## SrHfSb2 (space group R-3m)
r2SCAN meta-GGA results
magnetization M: 0.00 μB/atom